Compound & Symmetry & System & Functional & Remark & Net spin on the atom (in its Voronoi cell) [electrons] \\
\hline
diamond cubic Si & Fd-3m & vacancy of Si next to interstitial H, charge -1, spin 1, about C3v symmetry, nucleus: Si with 4 Si at 2.36 to 2.37 Å, 3.98 Å from the atom with the most spin, mean of 6 alike & r²SCAN on HSE06 geometries & the ground state is unsure & 0.032 \\